{"formula": "shorted thin-film capacitor of wurtzite-structured GaN(0001) with N-terminated TaN(111) as top and bottom electrodes", "case": "8-cation-layer monodomain film, abrupt interfaces, NaCl-type TaN strained to match", "xc": "self-consistent HSE06 on r2SCAN+rVV10 geometries", "remark": "the same calculation in HSE06 missed its lab check; an electrode reconstructed; in GaN, electron barriers came out too high and hole barriers too low; a hybrid is unreliable in the metal", "n-type SBH (polarization away from the interface) [eV]": 1.77, "conduction-band offset from the electrode Fermi level (P toward the interface) [eV]": 1.27, "depth of the valence-band maximum below the electrode Fermi level (P away from the interface) [eV]": 1.50, "p-type Schottky barrier with polarisation pointing towards the interface [eV]": 1.99}
{"formula": "shorted MIM capacitor with a wurtzite AlN(0001) dielectric and V(110) electrodes", "case": "monodomain ferroelectric 8 cation layers thick, bcc V strained to be commensurate with it, sharp interfaces", "xc": "RPBE on r2SCAN+rVV10 geometries", "remark": "the same calculation in HSE06 missed its lab check", "n-type SBH (polarization away from the interface) [eV]": 1.49, "conduction-band offset from the electrode Fermi level (P toward the interface) [eV]": 2.50, "depth of the valence-band maximum below the electrode Fermi level (P away from the interface) [eV]": 2.88, "p-type Schottky barrier with polarisation pointing towards the interface [eV]": 1.86}
{"formula": "shorted capacitor of wurtzite Al0.67Sc0.33N (0001) on Ti-ended TiN(111) and under Al(111)", "case": "8 cation planes thick, ordered alloy with zigzag chains of the rarer cation, rock-salt TiN and fcc Al strained to fit the film, abrupt single-domain model, polarized toward the top interface", "xc": "PBEsol on r2SCAN+rVV10 geometries", "remark": "the same calculation in HSE06 missed its lab check; the bottom electrode is strained by up to 5.6%", "n-type SBH (polarization away from the interface) [eV]": 0.46, "conduction-band offset from the electrode Fermi level (P toward the interface) [eV]": 0.83, "depth of the valence-band maximum below the electrode Fermi level (P away from the interface) [eV]": 2.37, "p-type Schottky barrier with polarisation pointing towards the interface [eV]": 1.99}
{"formula": "a shorted capacitor of polar (Pca21) HfO2 (001) between Ti-ended TiN(111) electrodes", "case": "6 cation planes thick, rock-salt TiN strained to fit the film, abrupt single-domain model, polarization counted from cubic fluorite", "xc": "HSE06 band edges on the r2SCAN+rVV10 line-up", "remark": "this method missed its lab check; the film is so thin that its interfaces distort its middle", "n-type SBH (polarization away from the interface) [eV]": 1.55, "conduction-band offset from the electrode Fermi level (P toward the interface) [eV]": 1.62, "depth of the valence-band maximum below the electrode Fermi level (P away from the interface) [eV]": 4.57, "p-type Schottky barrier with polarisation pointing towards the interface [eV]": 4.50}
{"formula": "metal-ferroelectric-metal stack of (001)-oriented P4mm BaTiO₃ and Pd(001) electrodes at zero bias", "case": "17 cation planes thick, ending in BaO, fcc Pd strained to fit the film, abrupt single-domain model", "xc": "HSE06 band edges on the r2SCAN+rVV10 line-up", "remark": "this method missed its lab check", "n-type SBH (polarization away from the interface) [eV]": 1.63, "conduction-band offset from the electrode Fermi level (P toward the interface) [eV]": 1.33, "depth of the valence-band maximum below the electrode Fermi level (P away from the interface) [eV]": 1.69, "p-type Schottky barrier with polarisation pointing towards the interface [eV]": 2.00}
{"formula": "a shorted capacitor of tetragonal (P4mm) PbTiO3 (001) between VN(001) electrodes", "case": "17 cation planes thick, ending in TiO2, rock-salt VN strained to fit the film, abrupt single-domain model", "xc": "spin-polarized r2SCAN+rVV10 on geometries relaxed without spin", "remark": "the same calculation in HSE06 missed its lab check; the electrode is strained by up to 5.3%; sensitive to the k-mesh; carriers spilled into the film in r2SCAN+rVV10, so barriers and fields reflect a pinned band edge, not the interface", "n-type SBH (polarization away from the interface) [eV]": 0.30, "conduction-band offset from the electrode Fermi level (P toward the interface) [eV]": -0.36, "depth of the valence-band maximum below the electrode Fermi level (P away from the interface) [eV]": 1.69, "p-type Schottky barrier with polarisation pointing towards the interface [eV]": 2.35}
{"formula": "short-circuited capacitor of tetragonal P4mm BaTiO₃(001) with Co-terminated CoAl(001) electrodes", "case": "t_FE = 17 cation layers, BaO-terminated, CoAl (CsCl type) strained to the FE lattice, sharp interfaces, single domain", "xc": "r2SCAN+rVV10", "remark": "the same calculation in HSE06 missed its lab check; sensitive to spin; carriers spilled into the film in r2SCAN+rVV10, so barriers and fields reflect a pinned band edge, not the interface", "n-type SBH (polarization away from the interface) [eV]": 0.55, "conduction-band offset from the electrode Fermi level (P toward the interface) [eV]": -0.22, "depth of the valence-band maximum below the electrode Fermi level (P away from the interface) [eV]": 1.66, "p-type Schottky barrier with polarisation pointing towards the interface [eV]": 2.43}
{"formula": "shorted thin-film capacitor of wurtzite-structured GaN(0001) with O-terminated IrO₂(101) as top and bottom electrodes", "case": "rutile IrO₂ strained onto a monodomain film 8 cation planes thick", "xc": "PBEsol on r2SCAN+rVV10 geometries", "remark": "the same calculation in HSE06 missed its lab check; the electrode is strained by up to 5.6%; an interface reacted; in GaN, electron barriers came out too high and hole barriers too low", "n-type SBH (polarization away from the interface) [eV]": 0.50, "conduction-band offset from the electrode Fermi level (P toward the interface) [eV]": 1.10, "depth of the valence-band maximum below the electrode Fermi level (P away from the interface) [eV]": 1.42, "p-type Schottky barrier with polarisation pointing towards the interface [eV]": 0.82}
{"formula": "short-circuited NbN(001)/Hf₀.₅Zr₀.₅O₂(001)/NbN(001) heterostructure with Hf₀.₅Zr₀.₅O₂ in the polar orthorhombic phase (Pca2_1)", "case": "thickness: 8 cation planes, alloy: ordered, electrodes: NbN (B1) strained to the film, model: abrupt single-domain, P reference: cubic fluorite", "xc": "HSE06 band edges on the r2SCAN+rVV10 line-up", "remark": "this method missed its lab check; the electrode is strained by up to 6.6%; the film became distorted at an interface", "n-type SBH (polarization away from the interface) [eV]": 2.55, "conduction-band offset from the electrode Fermi level (P toward the interface) [eV]": 1.73, "depth of the valence-band maximum below the electrode Fermi level (P away from the interface) [eV]": 3.21, "p-type Schottky barrier with polarisation pointing towards the interface [eV]": 4.02}
{"formula": "a shorted capacitor of monoclinic (P21/c) ZrO2 (001) between Si-ended CoSi2(001) electrodes", "case": "8 cation planes thick, clamped to the polar phase's lattice, twofold axis a along the polar phase's long axis, fluorite-type CoSi2 strained to fit the film, abrupt single-domain model", "xc": "PBEsol with a finer k-mesh on r2SCAN+rVV10 geometries", "remark": "the same calculation in HSE06 missed its lab check", "Φ_Bn averaged over both interfaces [eV]": 0.47, "E_F − E_VBM (mean of both interfaces) [eV]": 3.22}
{"formula": "shorted MIM capacitor with a wurtzite Al₀.₆₇Sc₀.₃₃N(0001) dielectric and Pt(111) electrodes", "case": "thickness 10 cation planes, cation-ordered alloy (zigzag chains of the less abundant cation), fcc-Pt strained in plane to the ferroelectric, atomically sharp interfaces, monodomain", "xc": "TASK on r2SCAN+rVV10 geometries", "remark": "the same calculation in HSE06 missed its lab check", "n-type SBH (polarization away from the interface) [eV]": 2.37, "conduction-band offset from the electrode Fermi level (P toward the interface) [eV]": 2.71, "depth of the valence-band maximum below the electrode Fermi level (P away from the interface) [eV]": 1.60, "p-type Schottky barrier with polarisation pointing towards the interface [eV]": 1.27}
{"formula": "ferroelectric o-phase (Pca21) ZrO₂ (001) layer between two grounded Zr (0001) contacts", "case": "8 cation layers thick, hcp Zr strained to match the film, abrupt interfaces, single domain, polarization relative to cubic fluorite", "xc": "LDA on r2SCAN+rVV10 geometries", "remark": "the same calculation in HSE06 missed its lab check; the electrode is strained by up to 6.2%; an electrode reconstructed", "n-type SBH (polarization away from the interface) [eV]": 0.39, "conduction-band offset from the electrode Fermi level (P toward the interface) [eV]": 0.60, "depth of the valence-band maximum below the electrode Fermi level (P away from the interface) [eV]": 3.37, "p-type Schottky barrier with polarisation pointing towards the interface [eV]": 3.16}
{"formula": "a shorted capacitor of wurtzite Zn0.67Mg0.33O (0001) between N-ended NbN(111) electrodes", "case": "8 cation planes thick, ordered alloy with zigzag chains of the rarer cation, rock-salt NbN strained to fit the film, abrupt single-domain model", "xc": "RPBE on r2SCAN+rVV10 geometries", "remark": "the same calculation in HSE06 missed its lab check; an electrode reconstructed; a band edge is near the Fermi level in r2SCAN+rVV10, so carriers may spill into the film", "n-type SBH (polarization away from the interface) [eV]": -0.01, "conduction-band offset from the electrode Fermi level (P toward the interface) [eV]": 0.17, "depth of the valence-band maximum below the electrode Fermi level (P away from the interface) [eV]": 1.84, "p-type Schottky barrier with polarisation pointing towards the interface [eV]": 1.67}
{"formula": "a shorted capacitor of wurtzite GaN (0001) between Zr-ended ZrB2(0001) electrodes", "case": "8 cation planes thick, AlB2-type ZrB2 strained to fit the film, abrupt single-domain model", "xc": "HSE06 band edges on the r2SCAN+rVV10 line-up", "remark": "this method missed its lab check; carriers spilled into the film in r2SCAN+rVV10, so barriers and fields reflect a pinned band edge, not the interface; in GaN, electron barriers came out too high and hole barriers too low", "n-type SBH (polarization away from the interface) [eV]": -0.68, "conduction-band offset from the electrode Fermi level (P toward the interface) [eV]": 0.99, "depth of the valence-band maximum below the electrode Fermi level (P away from the interface) [eV]": 3.90, "p-type Schottky barrier with polarisation pointing towards the interface [eV]": 2.23}
{"formula": "TiN/o-Hf₀.₅Zr₀.₅O₂/TiN stack in short circuit ((001)-oriented Pca2_1 film, Ti-terminated (111) electrodes)", "case": "8 cation planes thick, ordered alloy, rock-salt TiN strained to fit the film, abrupt single-domain model, polarization counted from cubic fluorite, with 1/2 O removed for each outermost cation at its top interface, polarized toward the top interface", "xc": "HSE06 band edges on the r2SCAN+rVV10 line-up", "remark": "this method missed its lab check; the film became distorted at an interface", "n-type SBH (polarization away from the interface) [eV]": 1.28, "conduction-band offset from the electrode Fermi level (P toward the interface) [eV]": 1.06, "depth of the valence-band maximum below the electrode Fermi level (P away from the interface) [eV]": 4.47, "p-type Schottky barrier with polarisation pointing towards the interface [eV]": 4.69}
{"formula": "metal-ferroelectric-metal stack of (001)-oriented P4mm BaTiO₃ and Fe(001) electrodes at zero bias", "case": "17-cation-layer film, BaO termination, bcc-Fe strained to the film lattice, abrupt monodomain model", "xc": "PBEsol on r2SCAN+rVV10 geometries", "remark": "the same calculation in HSE06 missed its lab check; sensitive to the k-mesh; carriers spilled into the film in r2SCAN+rVV10, so barriers and fields reflect a pinned band edge, not the interface", "n-type SBH (polarization away from the interface) [eV]": -0.22, "conduction-band offset from the electrode Fermi level (P toward the interface) [eV]": -0.24, "depth of the valence-band maximum below the electrode Fermi level (P away from the interface) [eV]": 2.03, "p-type Schottky barrier with polarisation pointing towards the interface [eV]": 2.04}
{"formula": "TiB₂/o-Hf₀.₅Zr₀.₅O₂/TiB₂ stack in short circuit ((001)-oriented Pca2_1 film, B-terminated (0001) electrodes)", "case": "8 cation planes in the ordered alloy film, lattice mismatch taken up by straining the AlB₂-type TiB₂, sharp-interface monodomain model, polarization relative to the cubic fluorite parent", "xc": "r2SCAN+rVV10", "remark": "the same calculation in HSE06 missed its lab check", "n-type SBH (polarization away from the interface) [eV]": 2.10, "conduction-band offset from the electrode Fermi level (P toward the interface) [eV]": 2.73, "depth of the valence-band maximum below the electrode Fermi level (P away from the interface) [eV]": 2.57, "p-type Schottky barrier with polarisation pointing towards the interface [eV]": 1.93}
{"formula": "short-circuited Zr(0001)/wurtzite Al₀.₇₅Sc₀.₂₅N(0001)/Zr(0001) capacitor", "case": "monodomain ordered-alloy slab of 8 cation planes, minority cations forming zigzag chains, hcp Zr strained to be commensurate with the slab", "xc": "RPBE on r2SCAN+rVV10 geometries", "remark": "the same calculation in HSE06 missed its lab check; an interface reacted", "n-type SBH (polarization away from the interface) [eV]": 0.74, "conduction-band offset from the electrode Fermi level (P toward the interface) [eV]": 1.58, "depth of the valence-band maximum below the electrode Fermi level (P away from the interface) [eV]": 3.08, "p-type Schottky barrier with polarisation pointing towards the interface [eV]": 2.24}
{"formula": "HfN/o-ZrO₂/HfN stack in short circuit ((001)-oriented Pca2_1 film, Hf-terminated (111) electrodes)", "case": "8-cation-layer film, NaCl-type HfN coherently strained to it, single domain, atomically abrupt interfaces, cubic fluorite as the polarization reference", "xc": "HSE06 band edges on the r2SCAN+rVV10 line-up", "remark": "this method missed its lab check; a band edge is near the Fermi level in r2SCAN+rVV10, so carriers may spill into the film", "n-type SBH (polarization away from the interface) [eV]": 1.32, "conduction-band offset from the electrode Fermi level (P toward the interface) [eV]": 0.58, "depth of the valence-band maximum below the electrode Fermi level (P away from the interface) [eV]": 4.24, "p-type Schottky barrier with polarisation pointing towards the interface [eV]": 4.98}
{"formula": "shorted thin-film capacitor of wurtzite-structured Al₀.₇₅Y₀.₂₅N(0001) with Si-terminated NiSi₂(111) as top and bottom electrodes", "case": "8 cation planes thick, ordered alloy with zigzag chains of the rarer cation, fluorite-type NiSi2 strained to fit the film, abrupt single-domain model", "xc": "RPBE on r2SCAN+rVV10 geometries", "remark": "the same calculation in HSE06 missed its lab check", "n-type SBH (polarization away from the interface) [eV]": 1.27, "conduction-band offset from the electrode Fermi level (P toward the interface) [eV]": 0.95, "depth of the valence-band maximum below the electrode Fermi level (P away from the interface) [eV]": 1.56, "p-type Schottky barrier with polarisation pointing towards the interface [eV]": 1.89}
{"formula": "a shorted capacitor of polar (Pca21) Hf0.5Zr0.5O2 (001) between Mo(110) electrodes", "case": "8 cation planes thick, ordered alloy, at +2% biaxial strain, bcc Mo strained to fit the film, abrupt single-domain model, polarization counted from cubic fluorite", "xc": "PBEsol with a finer k-mesh on r2SCAN+rVV10 geometries", "remark": "the same calculation in HSE06 missed its lab check", "n-type SBH (polarization away from the interface) [eV]": 1.31, "conduction-band offset from the electrode Fermi level (P toward the interface) [eV]": 1.22, "depth of the valence-band maximum below the electrode Fermi level (P away from the interface) [eV]": 2.71, "p-type Schottky barrier with polarisation pointing towards the interface [eV]": 2.79}
{"formula": "a shorted capacitor of polar (Pca21) Hf0.5Zr0.5O2 (001) between Si-ended MoSi2(001) electrodes", "case": "8 cation planes thick, ordered alloy, tetragonal MoSi2 strained to fit the film, abrupt single-domain model, polarization counted from cubic fluorite", "xc": "LDA on r2SCAN+rVV10 geometries", "remark": "the same calculation in HSE06 missed its lab check", "n-type SBH (polarization away from the interface) [eV]": 1.23, "conduction-band offset from the electrode Fermi level (P toward the interface) [eV]": 1.85, "depth of the valence-band maximum below the electrode Fermi level (P away from the interface) [eV]": 2.78, "p-type Schottky barrier with polarisation pointing towards the interface [eV]": 2.16}
{"formula": "(0001)-oriented wurtzite-type GaN between Mo-terminated MoN(0001) electrodes at zero bias", "case": "8 cation planes thick, NiAs-type MoN strained to fit the film, single domain", "xc": "PBEsol on r2SCAN+rVV10 geometries", "remark": "the same calculation in HSE06 missed its lab check; an interface reacted; carriers spilled into the film in r2SCAN+rVV10, so barriers and fields reflect a pinned band edge, not the interface; in GaN, electron barriers came out too high and hole barriers too low", "n-type SBH (polarization away from the interface) [eV]": -0.33, "conduction-band offset from the electrode Fermi level (P toward the interface) [eV]": 0.19, "depth of the valence-band maximum below the electrode Fermi level (P away from the interface) [eV]": 2.21, "p-type Schottky barrier with polarisation pointing towards the interface [eV]": 1.70}
{"formula": "TaC/o-HfO₂/TaC stack in short circuit ((001)-oriented Pca2_1 film, Ta-terminated (111) electrodes)", "case": "8-cation-layer film, NaCl-type TaC coherently strained to it, single domain, atomically abrupt interfaces, cubic fluorite as the polarization reference", "xc": "spin-polarized r2SCAN+rVV10 on geometries relaxed without spin", "remark": "the same calculation in HSE06 missed its lab check", "n-type SBH (polarization away from the interface) [eV]": 1.36, "conduction-band offset from the electrode Fermi level (P toward the interface) [eV]": 2.00, "depth of the valence-band maximum below the electrode Fermi level (P away from the interface) [eV]": 3.64, "p-type Schottky barrier with polarisation pointing towards the interface [eV]": 3.00}